At the DFT-PBEsol level, the band of the bend of OH bonded to Hf and Ta (mixed with the Hf-O stretch of O bonded to Hf and Ta; the lower in wavenumber of 2 such; one mode per cell) at the reacting site after the step Ta-O-H* + HfCl4 → Ta-O-HfCl3* + HCl (earlier: TaCl5 binds at O-H and loses Cl as HCl, then H2O replaces the grafted group's Cl with OH, releasing HCl (four times)) on α-cristobalite SiO2(101) with 4.9 single silanols per nm² (1.6 nm² cell) (remark: such values missed their lab check in r2SCAN+rVV10; the product may have lower forms) shows a harmonic wavenumber of 534 cm-1.
At the DFT (r2SCAN) level, the silicon–nitrogen complex (Si_C–N_i) in 4H-SiC (4H polytype, charge +1, C1 symmetry, local vibrational mode: the 2nd highest of 5, in a phonon gap) (remark: its lab check passed, but had no case like this) shows a harmonic wavenumber of 709 cm-1, a harmonic wavenumber (³⁰Si in place of ²⁸Si at the defect's Si) of 706 cm-1 and a harmonic wavenumber (¹³C in place of ¹²C at a C 2.10 Å from the defect's Si) of 704 cm-1.
According to DFT-PBEsol, the band of the Si-Ge stretch of GeH2 bonded to C and Si (mixed with the motion of the slab's own bonds; rock of GeH2 bonded to C and Si; one mode per cell) at the reacting site after the step GeH3CH3(g) → GeH2CH3* + H* (at the two atoms of one dimer (bare Si and bare Si)) on bare silicon (001) surface with a 2×1 reconstruction (cell area 2.4 nm²) (remark: the product may have lower forms; less sure, as it couples to atoms that were held) has a harmonic wavenumber of 392 cm-1.
According to HSE06 at r2SCAN's lattice, the boron–beryllium complex (B_Ga–Be_Ga) in α-GaN (charge 0, Cs symmetry, local vibrational mode: the 3rd highest of 11) (remark: may lie within the host's longitudinal optical band) has a harmonic wavenumber of 793 cm-1.
At the rev-vdW-DF2 level, the band of the symmetric Si-C stretch of CH3 bonded to Si (one mode per cell) at the reacting site after the step O-H* + SiMe3(NMe2) → O-SiMe3* + HNMe2 on hydroxylated hexagonal La2O3(0001) surface with 10.0 OH/nm² (cell area 1.2 nm²) (remark: such values missed their lab check in r2SCAN+rVV10; one of several forms of this termination; the product may have lower forms) shows a harmonic wavenumber of 590 cm-1.
At the PBEsol at r2SCAN's lattice level, a vacancy of Ti next to interstitial H in tetragonal SrTiO3 (space group I4/mcm) (charge -3, C1 but nearly Cs symmetry, local vibrational mode: the only one, mainly a stretch of O-H) (remark: the perfect host has unstable modes in r2SCAN) shows a harmonic wavenumber of 3441 cm-1.
According to r2SCAN+rVV10, a gain peak (mostly the antisymmetric deformation of CH3 bonded to N; the 3rd highest in wavenumber of 3 such) in the infrared difference spectrum (after less before, reacting groups only, field normal to the surface, 20 cm-1 line width) of the step O-H* + Hf(NMe2)4 → O-Hf(NMe2)3* + HNMe2 on (0001) surface of β-Si3N4 bearing 6.0 OH and 6.0 NH per square nanometer (cell area 1.5 nm²) (remark: such values missed their lab check in r2SCAN+rVV10; the product may have lower forms) has a harmonic wavenumber of 1452 cm-1.
At the PBEsol at r2SCAN's lattice level, the strontium–hydrogen complex (Sr_Hf–H_i) in ferroelectric orthorhombic HfO2 (charge -3, C1 symmetry, local vibrational mode: the 2nd highest of 3) shows a harmonic wavenumber of 1259 cm-1.
According to rev-vdW-DF2, the band of the bend of SiH bonded to three Mo (the higher in wavenumber of 2 such; one mode per cell) at the reacting site before the step SiH3* → SiH2* + H* (earlier: SiH4 dissociates at its bond to H) on bare Mo(110) (1.1 nm² cell) (remark: such values missed their lab check in r2SCAN+rVV10) has a harmonic wavenumber of 618 cm-1.
According to DFT-PBEsol, the band of the symmetric C-H stretch of CH2 bonded to C and Zn (mixed with the C-H stretch of CH3 bonded to C; one mode per cell) at the reacting site after the step ZnEt2 → ZnEt* + Et* on (2×2)-O/Ru(0001), 0.25 ML in hcp hollow sites (cell area 1.0 nm²) (remark: such values missed their lab check in r2SCAN+rVV10; the product may have lower forms) has a harmonic wavenumber of 2949 cm-1.
According to PBEsol at r2SCAN's lattice, a nitrogen dopant on an oxygen site in cubic Y2O3 (space group Ia-3, no. 206) (charge +4, C1 symmetry, local vibrational mode: the highest of 3) (remark: its lab check passed, but had no case like this) has a harmonic wavenumber of 1063 cm-1.
According to r2SCAN+rVV10, the band of the scissor of CH2 bonded to C and Ir (one mode per cell) at the reacting site after the step ZnEt2 → ZnEt* + Et* on clean Ir(111) surface (cell area 1.0 nm²) (remark: such values missed their lab check in r2SCAN+rVV10; noisy force constants; the product may have lower forms) has a harmonic wavenumber of 1425 cm-1.
According to DFT (r2SCAN), N on S's site next to W on Mo's site in 2H-MoS2 (space group P63/mmc) (2H polytype, at the measured lattice, charge 0, Cs symmetry, local vibrational mode: the highest of 3) has a harmonic wavenumber of 611 cm-1 and a harmonic wavenumber (¹⁵N in place of ¹⁴N at the defect's N) of 592 cm-1.
According to PBEsol at r2SCAN's lattice, the phosphorus–vacancy complex (P_Ge–V_O) in α-quartz GeO2 (space group P3121, no. 152) (charge -1, C1 symmetry, local vibrational mode: the 2nd highest of 7, mainly a stretch of O-P) (remark: its lab check passed, but had no case like this) has a harmonic wavenumber of 1023 cm-1.
According to DFT-PBEsol, the band of the O-H stretch of OH bonded to Ga (the lower in wavenumber of 2 such; one mode per cell) at the reacting site after the step O-H* + SiMe3(NMe2) → O-SiMe3* + HNMe2 on GaAs(110) with 1 ML OH atop surface Ga and 1 ML H atop surface As (one per site) (cell area 1.4 nm²) (remark: the product may have lower forms) has a harmonic wavenumber of 3490 cm-1.
According to r2SCAN+rVV10, the band of the antisymmetric N-C stretch of CH2 bonded to C and N (mixed with the rock of CH3 bonded to C; one mode per cell) at the reacting site before the step O-H* + O-SiH2(NEt2)* → (O)2SiH2* + HNEt2 (earlier: SiH2(NEt2)2 binds at O-H and loses NEt2 as HNEt2) on amorphous InGaZnO4 with 6.9 OH per nm² (1.2 nm² cell) (remark: such values missed their lab check in r2SCAN+rVV10; one small patch, and a learned potential made the glass) has a harmonic wavenumber of 1179 cm-1.
At the DFT (r2SCAN) level, the vacancy–hydrogen complex (V_Sn–H_i) in romarchite (SnO) (charge -1, C1 but nearly Cs symmetry, local vibrational mode: the 2nd highest of 3, a bend or wag of H across its bond to O) shows a harmonic wavenumber of 770 cm-1, a harmonic wavenumber (D in place of the defect's H) of 580 cm-1 and a harmonic wavenumber (¹⁸O in place of ¹⁶O at an O 0.97 Å from the defect's H) of 766 cm-1.
According to DFT (r2SCAN), the oxygen–phosphorus complex (O_P–P_In) in zinc-blende InP (space group F-43m, no. 216) (charge +1, C3v symmetry, local vibrational mode: the 6th highest of 7 found about its light atoms, in a phonon gap) (remark: its lab check passed, but had no case like this; further local modes may be missing) has a harmonic wavenumber of 203 cm-1.
According to HSE06 at r2SCAN's lattice, the oxygen–vacancy complex (O_As–V_Al) in zinc-blende AlAs (space group F-43m, no. 216) (charge 0, C3v symmetry, local vibrational mode: the 3rd highest of 5, mostly of atoms other than the defect's O, 2-fold degenerate, in a phonon gap) (remark: its lab check passed, but had no case like this; the ground state's spin is unsure) has a harmonic wavenumber (64-site cell, one k-point) of 315 cm-1.
According to r2SCAN+rVV10, the band of the antisymmetric W-O stretch of O bonded to Mo and three W (one mode per cell) at the reacting site after the step MoO2Cl* → MoO2* + Cl* (earlier: MoO2Cl2 dissociates at its bond to Cl) on clean W(110) surface (cell area 1.1 nm²) (remark: such values missed their lab check in r2SCAN+rVV10; other bonds also changed, which the equation doesn't show; the product may have lower forms) has a harmonic wavenumber of 339 cm-1.
At the r2SCAN+rVV10 level, the band of the Hf-Cl stretch of Cl bonded to Hf (one mode per cell) at the reacting site after the step O-H* + HfCl4 → O-HfCl3* + HCl on a-Al2O3 terminated by OH at an areal density of 7.2 nm⁻² (cell area 1.1 nm²) (remark: such values missed their lab check in r2SCAN+rVV10; one small patch, and a learned potential made the glass; other bonds also changed, which the equation doesn't show; the product may have lower forms; less sure, as it couples to atoms that were held) shows a harmonic wavenumber of 357 cm-1 and a harmonic wavenumber with D in place of H of 358 cm-1.
According to hybrid DFT (HSE06), the boron–phosphorus complex (B_Ge–P_Ge) in alpha-Ge (at the measured lattice, charge 0, C3v symmetry, local vibrational mode: the 2nd highest of 4, mainly a stretch of P-B) has a harmonic wavenumber (64-site cell, one k-point) of 509 cm-1.
At the PBEsol at r2SCAN's lattice level, the lithium–vacancy complex (Li_Zn–V_Zn) in zinc-blende ZnSe (space group F-43m, no. 216) (charge -1, Cs symmetry, local vibrational mode: the highest of 2) shows a harmonic wavenumber (64-site cell, one k-point) of 402 cm-1.